According to PBE+D3(BJ), rhombohedral PbBi₆S₁₀ [R3̄m] has an E_form of -0.49 eV/atom. At the GGA-PBE level, monoclinic LaNbS₄ [Cm] (remark: doubtful: it includes the strain energy of another functional's geometry) shows an E_form of -1.19 eV/atom. According to MACE-MPA-0 (machine-learned potential), orthorhombic Fe₃IrPt₃Ni₅ [Pmmm] has an E_form of -0.09 eV/atom. At the DFT-LDA level, WReS2Se2 [Pm] (remark: doubtful: it includes the strain energy of another functional's geometry) shows an E_form of -0.56 eV/atom. At the WC level, Sc5AlN6 [P-6m2] shows an E_form of -2.07 eV/atom. At the optB88-vdW level, trigonal SnPtSSe₃ [P3m1] (remark: doubtful: it includes the strain energy of another functional's geometry) shows an E_form of -0.34 eV/atom. At the r2SCAN+D3(BJ) level, rhombohedral YSc₅In₂N₈ [R3m] (remark: doubtful: it includes the strain energy of another functional's geometry) shows an E_form of -1.64 eV/atom. According to r²SCAN, monoclinic YSc₄InN₆ [Cm] has an E_form of -1.76 eV/atom. According to rev-vdW-DF2, cubic NaBiSe₂ [Fd3̄m] (remark: doubtful: it includes the strain energy of another functional's geometry) has an E_form of -0.74 eV/atom. According to PBE+U, rhombohedral Ba₂EuSm₄O₉ [R3] has an E_form of -3.49 eV/atom. Measurements on NiAl (Pm-3m) find a formation enthalpy of -118 kJ/mol. At the DFT-LDA level, cubic NiAl [P2₁3] (remark: doubtful: it includes the strain energy of another functional's geometry) shows an E_form of -0.65 eV/atom. According to GGA-PBE, trigonal Co₃Al [P3̄m1] (remark: not the ground state) has an E_form of -0.06 eV/atom. At the GGA-PBEsol level, tetragonal Pb₄CdSe₅ [I4/mmm] shows an E_form of -0.51 eV/atom. At the AM05 level, InAl5N6 [P3m1] (remark: doubtful: it includes the strain energy of another functional's geometry) shows an E_form of -1.17 eV/atom. According to r²SCAN, ZrHfO4 [P-4m2] (remark: doubtful: it includes the strain energy of another functional's geometry) has an E_form of -3.73 eV/atom. According to r²SCAN, KAgH2O2 [Pm] (remark: doubtful: it includes the strain energy of another functional's geometry) has an E_form of -0.96 eV/atom. According to r2SCAN+rVV10, tetragonal CuInSb [I4mm] (remark: doubtful: it includes the strain energy of another functional's geometry) has an E_form of 0.20 eV/atom. According to GGA-PBEsol, ZrPdNi2Si4 [Pm] has an E_form of -0.55 eV/atom. According to DFT-LDA, tetragonal Fe₃Ni₄Pt [I4/mmm] has an E_form of -0.06 eV/atom. At the r²SCAN level, tetragonal Cs₅Cd₂As₃ [I4/mmm] shows an E_form of -0.29 eV/atom. When SiO2 (cristobalite) is measured, the formation enthalpy is -909.5 kJ/mol (298 K, marked uncertain). At the DFT-LDA level, tetragonal SiO₂ [I4₁/amd] (remark: doubtful: it includes the strain energy of another functional's geometry) shows an E_form of -3.06 eV/atom. According to MACE-MPA-0 (machine-learned potential), hexagonal WZrS₄ [P6̄m2] (remark: doubtful: it includes the strain energy of another functional's geometry) has an E_form of -0.97 eV/atom. According to SevenNet-0 (machine-learned potential), tetragonal Sc₄AlN₅ [I4/mmm] has an E_form of -1.76 eV/atom. According to GGA-PBE, hexagonal TaNb₅P₆ [P6̄] (remark: doubtful: it includes the strain energy of another functional's geometry) has an E_form of -0.51 eV/atom. When GeSe (Pnma) is measured, the formation enthalpy is -50.3 kJ/mol (298.15 K). According to GGA-PBE, rock-salt GeSe has an E_form of -0.25 eV/atom. According to PBE+D3(BJ), Ga5AlN6 [R3] (remark: doubtful: it includes the strain energy of another functional's geometry) has an E_form of -0.65 eV/atom. According to GGA-PBE, monoclinic HfV₃C₄ [C2/m] has an E_form of -0.55 eV/atom. According to GGA-PBE, trigonal V₅HfCN₅ [P3m1] (remark: doubtful: it includes the strain energy of another functional's geometry) has an E_form of -1.02 eV/atom. At the DFT-LDA level, ZrNb3Si4 [Pmm2] (remark: doubtful: it includes the strain energy of another functional's geometry) shows an E_form of -0.45 eV/atom. Experiment gives Gd2O3 (phase not stated) a formation enthalpy of -1816 kJ/mol (from heat of combustion of Gd metal, per Gd atom). According to GGA-PBEsol, A-Gd₂O₃ has an E_form of -3.56 eV/atom. According to MACE-MPA-0 (machine-learned potential), tetragonal LaMnAl₂ [P4/mmm] has an E_form of -0.22 eV/atom. At the GGA-PBE level, cubic Ca₃Co₈Sb₄ [Fm3̄m] shows an E_form of -0.15 eV/atom.